[PBE+D3(BJ)] TiWMoReS8 in Pmm2: V/N = 17.3 A^3/atom
[PBE] rock-salt TiN in Fm-3m, (110) surface, 10.4 Å film: near-Fermi-level density of states (DOS, window half-width ≈ 0.2 eV) = 0.459 states/eV per atom
[LDA] (100) anatase-type tin(IV) oxide surface in I4_1/amd, 8.0 Å thick: average nearest-neighbor distance ⟨d_NN⟩ = 1.998 Å, separation of the film's two opposite outermost atomic planes = 6.309 Å, minimum distance between any two atoms = 1.931 Å
[PBE] (11-20) AgAl6 surface in R-3, 3.8 Å thick (remark: doubtful: it includes the strain energy of another functional's geometry): surface formation energy = 0.88 J m⁻²
[PBEsol] (100) ordered Sc0.5Ga0.5N surface in Pmn2_1, 6.7 Å thick: theoretical band-gap energy = 2.41 eV
[PBE] WRuO4, (010)-oriented film, ~14 Å thick ({110} of the parent tetragonal lattice), outermost O replaced by Se: theoretical band-gap energy = 0.00 eV
[PBEsol] Ti2VMoSi8 in C222: V/N = 13.3 A^3/atom
[PBEsol] C15 CaAl2 in Fd-3m, germanium substituting for aluminum, site fraction 1/16: substitution energy E_sub = -0.33 eV
[PBE] (110) half-Heusler MnNiAs surface, 8.0 Å thick: near-Fermi-level density of states (DOS, window half-width ≈ 0.2 eV) = 0.408 states/eV per atom, DOS spin polarization near E_F = 62.18 %, max. atomic spin moment m_s = 3.663 μ_B
[PBEsol] MgGeN2 in P3m1, (11-20) surface, 11.2 Å film: IP = 4.78 eV
[PBEsol] (010) GaAl2P3 surface in Imm2, 11.6 Å thick: electron affinity (EA) = 4.39 eV
[PBEsol] ordered YSc1.5In0.5N3 in Cm: ΔH_f = -1.60 eV/atom
[PET-OMat-S (machine-learned potential)] ordered Ga0.4Al0.6As0.6Sb0.4 in R3m: V/N = 26.3 A^3/atom
[PET-OMat-S (machine-learned potential)] ordered In0.375Ga0.125Al0.5 in Pm: V/N = 21.2 A^3/atom
[rSCAN] VSSe, freestanding sheet (remark: doubtful): magnetic moment = 0.34 μ_B/atom
[LDA] ordered W0.5Mo0.5Se2 in Pmma: directionally averaged hole effective mass (harmonic mean) = 0.943 m_0
[MACE-MPA-0 (machine-learned potential)] (001) NaScSi2O6 pyroxene surface, 10.3 Å thick: surface formation energy = 1.24 J m⁻²
[PBE] YSc2N3 in C2/m: cell length a = 5.709 Å, b-axis lattice constant = 9.867 Å, unit-cell parameter c = 3.279 Å
[PBE0@PBE] NaPF6 in Fm-3m, (001) surface, 3.9 Å film: theoretical E_g^dir = 10.18 eV
[PET-OMat-S (machine-learned potential)] Co2NiPtSi8 in I4/mmm: G_H = 49.19 GPa, E_VRH = 133.5 GPa, highest Γ-point phonon frequency of the simulation cell = 391.8 cm^-1, energy relative to the composition-weighted average of CoNiSi4 and CoPtSi4 in their P4/mmm forms = 3.841 meV atom⁻¹
[EAM (force field)] Ni3Au2 in R-3m: G_H = 35.47 GPa, E_VRH = 97.74 GPa, C11 = 192.2 GPa, C12 = 109.6 GPa, C13 = 99.53 GPa, C33 = 199.5 GPa
[WC] zinc-blende gallium monoarsenide in F-43m: theoretical largest spacing between adjacent energy levels near the Fermi level = 0.329 eV, theoretical gap between the highest occupied and lowest unoccupied levels = 0.329 eV [observed: band gap = 1.43 eV (sphalerite, at Γ)]
[PBEsol] CsKSBr3I3 in R3m: mass density = 4.322 g/cm³, average nearest-neighbor distance ⟨d_NN⟩ = 2.831 Å, cell length a = 7.633 Å, unit-cell parameter c = 18.84 Å, mean nearest-neighbour (NN) distance of potassium for a coordination number of 12 = 3.839 Å, mean nearest-neighbour (NN) distance of cesium for a coordination number of 12 = 3.828 Å
[PBE] Nb2Se3 in P2_1/m: minimum distance between any two atoms = 2.526 Å